DFT results

Sb2SSeTe (space group R3m, no. 160), 2D form, N = 2 layers
functional: HSE03
computed direct gap E_g,dir: 0.900 eV